1. Ga2Al3SeI9 (No. 1): r²SCAN with the gap of HSE06, with independent particles imaginary part of the film's refractive index at 193 nm 1.24, n (film, λ = 193 nm) 2.21
2. SrYNiH5 (No. 11): r²SCAN with the gap of HSE06, with independent particles imaginary part of the film's refractive index at 193 nm 1.35, n (film, λ = 193 nm) 2.06
3. Ga11Ti2V11O48 (No. 1): r²SCAN with the gap of HSE06, with independent particles imaginary part of the film's refractive index at 193 nm 1.17, n (film, λ = 193 nm) 2.21
4. Sc3VO6 (No. 148): r²SCAN+U with the gap of HSE06, with independent particles imaginary part of the film's refractive index at 193 nm 0.16, n (film, λ = 193 nm) 2.53
5. Ca2AgI5 (C2/m): r²SCAN with the gap of HSE06, with independent particles imaginary part of the film's refractive index at 193 nm 1.02, n (film, λ = 193 nm) 2.19
6. Sc2TaCo3 (No. 65): r²SCAN, with independent particles imaginary part of the film's refractive index at 193 nm 2.39, n (film, λ = 193 nm) 1.22, thickness giving an optical density (OD) of 3 at a wavelength of 193 nm 46 nm
7. Cu2TaNbO6 (No. 12): r²SCAN+U with the gap of HSE06, with independent particles imaginary part of the film's refractive index at 193 nm 1.18, n (film, λ = 193 nm) 2.23
8. SrNb2N4 (Pnma): r²SCAN with the gap of HSE06, with independent particles imaginary part of the film's refractive index at 193 nm 1.39, n (film, λ = 193 nm) 2.04
9. Ca2VO3 (No. 164): r²SCAN+U with the gap of HSE06, with independent particles imaginary part of the film's refractive index at 193 nm 0.33, n (film, λ = 193 nm) 2.38
10. NaLiYScSeS3 (R3m): r²SCAN with the gap of HSE06, with independent particles imaginary part of the film's refractive index at 193 nm 1.14, n (film, λ = 193 nm) 2.21
11. SrZnOS (No. 160): r²SCAN with the gap of HSE06, with independent particles imaginary part of the film's refractive index at 193 nm 1.12, n (film, λ = 193 nm) 2.72
12. Ca2V2O7 (C2/m): r²SCAN with the gap of HSE06, with independent particles imaginary part of the film's refractive index at 193 nm 0.93, n (film, λ = 193 nm) 1.87
13. La2Pd2O5 (P42/m): r²SCAN with the gap of HSE06, with independent particles imaginary part of the film's refractive index at 193 nm 0.98, n (film, λ = 193 nm) 2.24
14. TiOsIr2 (P4/mmm): r²SCAN, with independent particles imaginary part of the film's refractive index at 193 nm 2.49, n (film, λ = 193 nm) 1.11, thickness giving an optical density (OD) of 3 at a wavelength of 193 nm 45 nm
15. YIrH6 (No. 154): r²SCAN with the gap of HSE06, with independent particles imaginary part of the film's refractive index at 193 nm 1.47, n (film, λ = 193 nm) 2.39
16. SrMg2InGaN4 (No. 84): r²SCAN with the gap of HSE06, with independent particles imaginary part of the film's refractive index at 193 nm 1.21, n (film, λ = 193 nm) 2.11
17. La16As2O16Te3Se2 (No. 12): r²SCAN+rVV10 with the gap of HSE06, with independent particles imaginary part of the film's refractive index at 193 nm 1.20, n (film, λ = 193 nm) 2.52
18. NiIr2S4 (No. 227): r²SCAN, with independent particles imaginary part of the film's refractive index at 193 nm 1.68, n (film, λ = 193 nm) 2.46
19. BaGeTeO6 (No. 149): r²SCAN with the gap of HSE06, with independent particles imaginary part of the film's refractive index at 193 nm 0.42, n (film, λ = 193 nm) 2.17
20. Mn3ScO6 (No. 1): r²SCAN with the gap of HSE06, with independent particles imaginary part of the film's refractive index at 193 nm 1.23, n (film, λ = 193 nm) 2.30
21. Cu3GeS4 (No. 121): r²SCAN+rVV10, with independent particles imaginary part of the film's refractive index at 193 nm 1.54, n (film, λ = 193 nm) 2.23
22. Fe3O2(O2)3 (R-3m): r²SCAN, with independent particles imaginary part of the film's refractive index at 193 nm 0.80, n (film, λ = 193 nm) 1.38
23. orthorhombic ZnSnN2 (No. 33): r²SCAN+rVV10 with the gap of HSE06, with independent particles imaginary part of the film's refractive index at 193 nm 1.03, n (film, λ = 193 nm) 2.39
24. Pd5GaBr2 (No. 139): r²SCAN, with independent particles imaginary part of the film's refractive index at 193 nm 1.17, n (film, λ = 193 nm) 1.76
25. Ir3Ge2Te (No. 62): r²SCAN, with independent particles imaginary part of the film's refractive index at 193 nm 2.57, n (film, λ = 193 nm) 2.26, thickness giving an optical density (OD) of 3 at a wavelength of 193 nm 40 nm
26. L21 Co2TaGa: r²SCAN, with independent particles imaginary part of the film's refractive index at 193 nm 2.34, n (film, λ = 193 nm) 1.55, thickness giving an optical density (OD) of 3 at a wavelength of 193 nm 46 nm
27. CaDy3Ni6P6O2 (No. 99): r²SCAN, with independent particles imaginary part of the film's refractive index at 193 nm 1.29, n (film, λ = 193 nm) 2.16
28. zinc-blende CdS (F-43m): r²SCAN with the gap of HSE06, with independent particles imaginary part of the film's refractive index at 193 nm 1.32, n (film, λ = 193 nm) 2.84
29. Hf2AsN2 (No. 166): r²SCAN, with independent particles imaginary part of the film's refractive index at 193 nm 2.00, n (film, λ = 193 nm) 1.71
30. YRu2Ge2 (No. 139): r²SCAN, with independent particles imaginary part of the film's refractive index at 193 nm 1.89, n (film, λ = 193 nm) 2.22, thickness giving an optical density (OD) of 3 at a wavelength of 193 nm 55 nm
31. Ba2LuTaS6 (No. 14): r²SCAN with the gap of HSE06, with independent particles imaginary part of the film's refractive index at 193 nm 1.19, n (film, λ = 193 nm) 2.15
32. ThPt15In2Sn2 (No. 10): r²SCAN, with independent particles imaginary part of the film's refractive index at 193 nm 2.07, n (film, λ = 193 nm) 2.02, thickness giving an optical density (OD) of 3 at a wavelength of 193 nm 51 nm